Simulation summary

- Ga4CdRh5 (No. 123): r²SCAN average vacancy-set energy 0.60 eV